Compound; Symmetry; Theory; Remark; Result
MgTl2SiSe4; I-42m; GGA-PBEsol; -; "hole eff. mass (directional harmonic avg.) 0.506 m0; G_H 13.14 GPa; Young's modulus E in the Hill approximation 34.58 GPa; elastic constant C11 47.64 GPa; elastic constant C12 19.42 GPa"
ZnCdTi4O10; Amm2; r²SCAN; -; "hole eff. mass (directional harmonic avg.) 1.902 m0; highest Γ-point phonon frequency of the simulation cell 970.3 cm^-1; ΔH_mix relative to ZnTi2O5 (Cmcm) and CdTi2O5 (Cmcm) 8.514 meV per atom"
K2SnCd2Te4; C2/m; r²SCAN; doubtful; hole eff. mass (directional harmonic avg.) 0.625 m0
ZrAuAl; F-43m; r²SCAN; -; "hole eff. mass (directional harmonic avg.) 0.302 m0; G_H 59.99 GPa; Young's modulus E in the Hill approximation 155.6 GPa; elastic constant C11 193.6 GPa; elastic constant C12 95.12 GPa"
Al6P2As3Sb; Pmm2; mTASK; -; hole eff. mass (directional harmonic avg.) 0.339 m0
InBNAs; Amm2; vdW-DF; -; hole eff. mass (directional harmonic avg.) 0.247 m0
Cs2PbCl5Br; I4mm; rMGGAC; doubtful; hole eff. mass (directional harmonic avg.) 1.581 m0
BaCaPI; R3m; WC+SOC; -; hole eff. mass (directional harmonic avg.) 0.728 m0
InAlO3; R3m; MVS; doubtful; hole eff. mass (directional harmonic avg.) 1.523 m0
Al2Si2AsP; Cm; AM05; -; "hole eff. mass (directional harmonic avg.) 0.267 m0; ΔH_mix relative to AlSiP (P3m1) and AlSiAs (P3m1) 1.318 meV per atom"
Mg4SnSiO8; F-43m; r²SCAN; doubtful; hole eff. mass (directional harmonic avg.) 3.500 m0
CsRbLi3I5; Cm; r²SCAN; -; "hole eff. mass (directional harmonic avg.) 1.029 m0; G_H 6.54 GPa; Young's modulus E in the Hill approximation 16.68 GPa; highest Γ-point phonon frequency of the simulation cell 302.6 cm^-1; ΔH_mix relative to Cs2Li3I5 (C2/m) and Rb2Li3I5 (C2/m) 1.180 meV per atom; Voigt-Reuss-Hill Poisson ratio ν_VRH 0.275"
ordered ZnS0.2Te0.8; Imm2; GGA-PBEsol; -; "hole eff. mass (directional harmonic avg.) 0.358 m0; G_H 25.69 GPa; Young's modulus E in the Hill approximation 66.50 GPa; Voigt-Reuss-Hill Poisson ratio ν_VRH 0.294; aggregate compressional wave velocity V_P 3.982 km/s"
Cs2AcLaSe4; P2/m; SCAN+rVV10; doubtful; hole eff. mass (directional harmonic avg.) 0.654 m0
BaMgN12; F222; r2SCAN-L; doubtful; hole eff. mass (directional harmonic avg.) 2.151 m0
KSnFI2; P21/m; r2SCAN+D3(BJ); -; hole eff. mass (directional harmonic avg.) 1.102 m0